At the LAK + Boltzmann transport with a constant relaxation time level, L10 TiGa (cell and coordinates from the r²SCAN meta-GGA) (remark: the same calculation in r2SCAN missed its lab check on Hall coefficients for a constant mean free path) shows a low-field ordinary Hall constant at 295 K for a field applied along the a direction (positive if hole-like) of -0.702 ×10⁻¹⁰ m³/C, a low-field ordinary Hall coefficient R_H at 295 K for B ∥ c of -0.560 ×10⁻¹⁰ m³/C and a direction-averaged initial slope dρ_H/dB of the ordinary Hall resistivity at 295 K (negative if electron-like) of -0.654 ×10⁻¹⁰ m³/C.
According to HSE06, a vacancy of Zn next to a vacancy of Zn in InGaZnO4 (P2/m) (Ga and Zn ordered in rows, charge -1, spin 1/2, about C1 symmetry, nucleus: In with 6 O at 2.08 to 2.27 Å, 2.27 Å from the atom with the most spin) (remark: the isotropic part lacks core polarization) has a ¹¹⁵In HFC tensor principal value closest to zero of -42.9 MHz, a ¹¹⁵In A-tensor principal component (middle in magnitude) of -49.5 MHz and an A(¹¹⁵In) principal value (largest in magnitude) of -49.9 MHz.
At the r2SCAN level, cubic Si (silicon) (Fd-3m, no. 227) ((111)[11-2] shear at a constant hydrostatic pressure of 4 GPa, other stress components relaxed, stress and strain relative to the hydrostatic state) shows a stiffness of the softest long-wavelength acoustic mode at a shear strain of 24.5% of 9.3 GPa.
According to r2SCAN+rVV10, the reaction H2 → H* + H* (dissociative adsorption) on adsorbate-free Rh(111) (surface cell area 0.99 nm²) (remark: not checked against measurements; r2SCAN+rVV10's magnetism here may be an artefact) has a pre-reaction adsorption energy, negative when bound of -0.64 eV and a reaction energy ΔE, separated reactants → product of -1.24 eV.
According to r2SCAN+rVV10, HfCp(NMe2)3 adsorbed on bare monoclinic HfO2(-111) (coverage 0.76 per nm², intact) has a largest C-N bond length change upon adsorption of 0.035 Å.
According to rev-vdW-DF2, the reaction cyclo[CCCH2CHCHCHCHCH]* → CH2CHCHCHCHCHCC* on Cu(111) (remark: this method missed its lab check) has an activation barrier relative to the adsorbed reactant of 0.82 eV.
At the PBEsol level, migration of the sodium interstitial in 3C-silicon carbide (path: the lowest for long-range travel, charge +1) (remark: not checked against measurements) shows a lowest principal value of the elastic dipole difference, saddle point minus orientation-averaged ground state (positive = expansive) of -14.5 eV, a middle principal value of the elastic dipole difference between the transition state and the orientational average of the ground state, positive for expansion of 9.2 eV and a ΔP_max, largest principal elastic dipole of the transition state after subtracting the orientation-averaged ground-state dipole (positive for dilatation of the crystal) of 9.2 eV.
At the ωB97M-V/C-PCM//B3LYP-D4 level, the aqueous cleavage of the Si-O bond of Si(OH)3-OSi(OH)3 (a cluster model of SiO2) by water (helped by NH3) (3 further explicit waters, etchant at 1 mol/L, associative path) (remark: this method missed its lab check) shows a ΔG(separated reactants → reactant complex) at 25 °C of 2.2 kJ mol⁻¹, a ΔG at 25 °C from the separated reactants to the first transition state (Si–O bond formation with hydrogen transfer) of 52.5 kJ mol⁻¹, a Gibbs free energy of the intermediate (adduct) relative to the separated reactants at 25 °C of 40.9 kJ mol⁻¹, a Gibbs energy at 25 °C of the second transition state, where the silicon–oxygen bond breaks, referenced to infinitely separated reactants of 55.7 kJ mol⁻¹ and a G_rel of the product complex (25 °C, reference: infinitely separated reactants) of 20.8 kJ mol⁻¹.